Calculated properties

With PBE0-D3(BJ), we obtain for the gas-phase reaction Ir(hfac)(chd) → Ir(chd) + hfac (chd: 1,3-cyclohexadiene, hfac: hexafluoroacetylacetonato) an Ir-O internuclear distance to the outgoing ligand in the undissociated reactant of 2.036 angstrom, a total bond order to the leaving ligand (Wiberg-Mayer analysis) of 0.75, a total Bader charge of the departing ligand in the reactant complex of -0.71 e and a D_e to unrelaxed fragments of 602 kJ/mol.

Calculations on the gas-phase reaction GeH4 + H2O → GeH3(OH) + H2 with CCSD(T)//PBE0-D3(BJ) (remark: not checked against measurements; the barrier from the reactants' complex may be much higher) yield a one-step activation enthalpy at 298 K relative to the separated reactants of 207.2 kJ/mol.

Calculations on the reaction SrH2* → Sr vacancy + SrH2(g) at a top Sr atom (originally bonded to 7 F) on (111)-oriented SrF2 surface (1.29 nm² surface cell) with HSE06-D3(BJ)//r2SCAN+rVV10 (remark: not checked against measurements) yield an E_des(etch product) of 6.35 eV.

Calculations on the reaction cyclo[C(CH2CH3)CHCH(O)CHCHCH]* → cyclo[C(CHCH3)CHCH(O)CHCHCH]* + H* on Mo(111) with RPBE//rev-vdW-DF2 yield an energy barrier for the surface reaction from the adsorbed initial state of 0.24 eV.

Calculations on the bond scission of adsorbed CH3CH2C that gives CH3CHC* and H* on ruthenium (0001) with r2SCAN+rVV10//rev-vdW-DF2 (remark: not checked against measurements) yield a ΔE of reaction with adsorbates at infinite separation of -0.27 eV.

Calculations on gaseous WI6 (name: tungsten hexaiodide) with ωB97M-V without VV10//ωB97X-D3(BJ) (remark: not checked against measurements) yield a mean static electronic polarizability volume α′ of 44.1 Å^3.

Calculations on LiIrGa2 in Fm-3m with HSE06 (remark: not checked against measurements) yield a resistivity–mean free path product, constant-λ approximation of 8.41 ×10⁻¹⁶ Ω m².

Calculations on an extra Ru atom in amorphous Al2SiO5 (charge +1, mean over cells) with PBEsol on r2SCAN geometries (remark: not checked against measurements; a learned potential made the glass; an electronic state is unsure) yield a migration barrier over 10 Å from the lowest-energy site of 1.61 eV.

Calculations on Hf on In's site next to a vacancy of Zn in InGaZnO4 in P2/m (Ga and Zn ordered in rows, charge 0, spin 1/2, on the In site with 6 O at a mean 2.19 Å, about C1 symmetry, nucleus: Ga with 4 O at 1.84 to 1.88 Å, 2.42 Å from the atom with the most spin) with DD-PBE0 on HSE06 geometries (remark: this charge is never the stable one; the isotropic part lacks core polarization) yield a Fermi contact term for ⁶⁹Ga of -55.4 MHz and a ⁶⁹Ga anisotropic hyperfine parameter b (A∥ = a + 2b) of 1.03 MHz.

With B3LYP-D4/C-PCM, we obtain for the third transition state in the aqueous oxidation of the Si-Si bond of Si(SiH3)3-SiH3 (a cluster model of silicon) by HO2⁻ (3 further explicit waters, etchant at 1 mol/L, multistep oxidation; at this point: Si-O forms, O-O breaks and H transfer) a length of the Si–Si bond to the leaving group of 3.225 angstrom, an absolute value of the imaginary frequency of 51 1/cm, a Si···O distance for the bond being formed of 3.018 angstrom and an angle between the incoming and leaving groups at the reaction center of 32 deg.

With LDA, we obtain for Y-doped anatase TiO2 with 4 Y substituting for Ti and 2 oxygen vacancies per 8 formula units (lowest in energy of the arrangements tried, relaxed to σ_ij = 0, C2/c space group, ideal anatase frame with a ≤ b, one domain, fixed-strain response at 0 K) (remark: the same calculation in r2SCAN+rVV10 missed its lab check; the anatase cell is probably only metastable; the anatase cell is partly reconstructed) an isotropic average of the static dielectric tensor of 16.0, a static relative permittivity along the a axis of 10.8, a static dielectric constant along b of 19.9 and a static k value in the c direction of 17.2.

With HSE06, we obtain for wurtzite GaN with 8.33% Ca and 8.33% Ti on the cation sublattice (σ = 0, single SQS configuration, Ga40Ca4Ti4N48) (remark: not checked against measurements) an electromechanical coupling coefficient k_t² of 3.7 %.

With scalar-relativistic r2SCAN, we obtain for an isolated neutral O–Ir atom pair (unrestricted formalism, lowest electronic state obtained) a difference between the numbers of majority- and minority-spin electrons at 1.1 Å of 1, a difference between the numbers of majority- and minority-spin electrons at 1.2 Å of 1, a difference between the numbers of majority- and minority-spin electrons at 1.3 Å of 1, a difference between the numbers of majority- and minority-spin electrons at 1.4 Å of 1 and a difference between the numbers of majority- and minority-spin electrons at 1.5 Å of 1.

Calculations on gaseous ZrCl3(OSiMe3)⁺ (doublet, cation of: trichloro(trimethylsiloxo)zirconium) with ωB97X-D3(BJ) yield a charge on the Zr atom from Hirshfeld population analysis (HPA) of 0.75 e, a min. signed Hirshfeld charge on one Cl atom of -0.14 e, a highest Hirshfeld charge on any Cl atom of -0.12 e, a Hirshfeld charge on the trimethylsiloxo ligand of 0.64 e, a Hirshfeld spin population on the Zr atom of 0.00 and a Hirshfeld atomic spin population of each Cl of 0.00.

Calculations on the reaction O-H* + Hf(NMe2)4 → O-Hf(NMe2)3* + HNMe2 (Hf(NMe2)4 = tetrakis(dimethylamido)hafnium) at a full inhibitor layer of butylphosphonic acid (bound by BuPO3H2 + OH* → PC4H10O3* + H2O; 4.5 per nm²) on hydroxylated m-ZrO2(-111) surface (4.5 bridging OH/nm²) (1.33 nm² supercell, gas pressure 10 Pa) with transition-state theory on rev-vdW-DF2//r2SCAN+rVV10 (remark: not checked against measurements; from a constrained structure, not a true saddle; the final products' energy is unknown; the reference layer relaxed to a lower form; with estimated vibrations) yield a log₁₀ of the net reaction rate per surface site (s⁻¹) at 150 °C, side reactions ignored of -137.4, a log₁₀ of the net reaction rate per surface site (s⁻¹) at 250 °C, side reactions ignored of -112.7 and a log₁₀ of the net reaction rate per surface site (s⁻¹) at 350 °C, side reactions ignored of -95.9.

Calculations on the surface reaction Ir(CH2CCH2)(CO)3_ads → Ir(CO)3_ads + CH2CCH2_ads over Ir(211) with harmonic transition-state theory on optB88-vdW//rev-vdW-DF2 (remark: the same calculation in rev-vdW-DF2 missed its lab check on barriers) yield a log10 of the forward rate coefficient in s⁻¹ at 200 °C of 8.9, a log10 of the forward rate coefficient in s⁻¹ at 300 °C of 9.6, a log10 of the forward rate coefficient in s⁻¹ at 400 °C of 10.1 and a log10 of the reverse reaction rate per site in s⁻¹ at unit coverages and 300 °C of -1.0.